Calculated properties

Calculations on the (001) surface plane of RhAsTe (space group P2_13, No. 198) (t_film = 6.2 Å) with vdW-DF-cx (remark: doubtful: it includes the strain energy of another functional's geometry) yield a surface energy of 1.17 J/m2.

With DFT (r2SCAN), we obtain for the (111) surface plane of Ba2Sr6Au (space group Fm-3m, No. 225) (t_film = 14.1 Å) a surface energy of 0.33 J/m2.

Calculations on the (100) surface of Hf2Co2Au (space group P4/mbm) (10.4 Å film) with PET-OMat-S (machine-learned potential) yield a surface energy of 1.76 J/m2.

With MACE-MPA-0 (machine-learned potential), we obtain for the (111) surface plane of Rb2RuI6 (space group Fm-3m, No. 225) (t_film = 19.1 Å) a surface energy of 0.04 J/m2.